First-principles data

compound & space group & case & functional & result & experimental value \\
\hline
In3Ni2 & P-3m1, #164 & - & r2SCAN & wavenumber of the lowest-lying optical phonon at the Brillouin zone centre (negative if imaginary) 112.2 cm-1; ρ_ab (phonon-limited, 300 K) 6.321 μΩ cm; ρ_c (phonon-limited, 300 K) 9.432 μΩ cm; electron-phonon coupling constant λ 0.158; electron mean free path λ (300 K) 22.06 nm & - \\
Ti2Sn & P63/mmc & +3% biaxial strain in the (0001) plane, other dimensions held & HSE06 & wavenumber of the lowest-lying optical phonon at the Brillouin zone centre (negative if imaginary) -77.01 cm-1 & - \\
PdY2Ge & Amm2, #38 & - & HSE06 & wavenumber of the lowest-lying optical phonon at the Brillouin zone centre (negative if imaginary) 91.54 cm-1 & - \\
t-hafnium oxide & - & -1% uniaxial strain along [110] & r2SCAN & wavenumber of the lowest-lying optical phonon at the Brillouin zone centre (negative if imaginary) 66.93 cm-1; average high-frequency dielectric constant 4.727; lattice thermal conductivity at 300 K, averaged over x, y and z 4.350 W m⁻¹ K⁻¹; 300 K lattice thermal conductivity (LTC) transverse to the c axis 4.737 W m⁻¹ K⁻¹; κ_ph ∥ c at 300 K 3.575 W m⁻¹ K⁻¹; isotropic average of the lattice thermal conductivity tensor at 300 K in the absence of isotopic disorder 4.353 W m⁻¹ K⁻¹ & unstrained HfO2 (monoclinic, P21/c): thermal conductivity = 1.67 W/(m K) (311 K); unstrained HfO2 (phase not stated): electronic permittivity = 4 (from refractive index squared), thermal conductivity = 1.67 W/(m K) (311 K) \\
Ta2Nb2CN3 & Pm, #6 & - & SevenNet-l3i5 (machine-learned potential) & wavenumber of the lowest-lying optical phonon at the Brillouin zone centre (negative if imaginary) 135.1 cm-1 & - \\
CuPd3 & I4/mmm, #139 & - & PET-MAD-S 1.6 (machine-learned potential) & wavenumber of the lowest-lying optical phonon at the Brillouin zone centre (negative if imaginary) 136.5 cm-1 & - \\
BiMgLi & R-3m, #166 & - & r2SCAN & wavenumber of the lowest-lying optical phonon at the Brillouin zone centre (negative if imaginary) 44.33 cm-1 & - \\
Bi2In2Se5 & P-3m1, #164 & -1.5% biaxial strain in the (0001) plane & SevenNet-0+D3(BJ) (machine-learned potential) & wavenumber of the lowest-lying optical phonon at the Brillouin zone centre (negative if imaginary) 22.87 cm-1 & - \\
Ga2B2AsBi3 & C2, #5 & - & PBEsol & wavenumber of the lowest-lying optical phonon at the Brillouin zone centre (negative if imaginary) 48.68 cm-1 & - \\
TiAgNaF6 & P312, #149 & - & HSE06 & wavenumber of the lowest-lying optical phonon at the Brillouin zone centre (negative if imaginary) -27.96 cm-1 & - \\
Pt3ScLu2Li3Ge3 & Imm2, #44 & - & PBEsol & wavenumber of the lowest-lying optical phonon at the Brillouin zone centre (negative if imaginary) 60.38 cm-1 & - \\
NaC2N2Br & C2/m, #12 & - & PBEsol & wavenumber of the lowest-lying optical phonon at the Brillouin zone centre (negative if imaginary) -112.3 cm-1; average high-frequency dielectric constant 2.798; mean long-wavelength refractive index 1.673 & - \\
In4NiCoCa2 & Amm2, #38 & on the lattice of Ca2NiAuIn4 & r2SCAN & wavenumber of the lowest-lying optical phonon at the Brillouin zone centre (negative if imaginary) 70.55 cm-1 & - \\
ordered MgSe0.2Te0.8 & I-4m2, #119 & on the lattice of Mg5STe4 & r2SCAN & wavenumber of the lowest-lying optical phonon at the Brillouin zone centre (negative if imaginary) 40.47 cm-1; average high-frequency dielectric constant 4.877; mean long-wavelength refractive index 2.208; birefringence Δn (n_e − n_o) 0.001 & - \\
Ag2CdSnSTe3 & Cm & - & PBEsol & wavenumber of the lowest-lying optical phonon at the Brillouin zone centre (negative if imaginary) 28.57 cm-1 & - \\
TaW3Ni2 & Fmm2 & - & EAM (force field) & wavenumber of the lowest-lying optical phonon at the Brillouin zone centre (negative if imaginary) 116.1 cm-1 & - \\
Al5InP4As2 & P3m1, #156 & - & PET-OMat-S (machine-learned potential) & wavenumber of the lowest-lying optical phonon at the Brillouin zone centre (negative if imaginary) 38.56 cm-1 & - \\
YNa2CsCl6 & R3, #146 & - & r2SCAN & wavenumber of the lowest-lying optical phonon at the Brillouin zone centre (negative if imaginary) 38.41 cm-1; average high-frequency dielectric constant 2.538; mean long-wavelength refractive index 1.593; birefringence Δn (n_e − n_o) -0.007 & - \\
Cu2Cd2Ca3As4 & P-3m1, #164 & -2.25% biaxial strain in the (11-20) plane, other dimensions held & r2SCAN & wavenumber of the lowest-lying optical phonon at the Brillouin zone centre (negative if imaginary) 51.98 cm-1 & - \\
GaInLi2Se4 & I-4, #82 & at 8 GPa & PBEsol & wavenumber of the lowest-lying optical phonon at the Brillouin zone centre (negative if imaginary) 35.05 cm-1; average high-frequency dielectric constant 6.368; mean long-wavelength refractive index 2.523; birefringence Δn (n_e − n_o) 0.041 & - \\
HfNi5 & Cmmm & -3% biaxial strain in the (100) plane & PET-OMAD-S (machine-learned potential) & wavenumber of the lowest-lying optical phonon at the Brillouin zone centre (negative if imaginary) 119.3 cm-1 & - \\
InK3P2 & Ibam, #72 & - & r2SCAN & wavenumber of the lowest-lying optical phonon at the Brillouin zone centre (negative if imaginary) 55.06 cm-1 & - \\
Nb5Ag & Cmmm & +3% uniaxial strain along [100], other dimensions held & MACE-MPA-0 (machine-learned potential) & wavenumber of the lowest-lying optical phonon at the Brillouin zone centre (negative if imaginary) 70.56 cm-1 & - \\
GeSnS3Te & P3m1, #156 & -1.5% biaxial strain in the (0001) plane, other dimensions held & rVV10 & wavenumber of the lowest-lying optical phonon at the Brillouin zone centre (negative if imaginary) 25.66 cm-1 & - \\